TaN (P-6m2), free-standing 1.3 nm thick (0001) film, 9 atomic layers, both faces Ta-terminated, with 6.7 N atoms/nm² adsorbed in an ordered layer on the top face / RPBE on rescaled r²SCAN geometries (remark: not checked against measurements) / nitrogen adsorption energy ΔE_ads per adatom (referenced to ½ N2, negative if favorable, without zero-point correction) -2.06 eV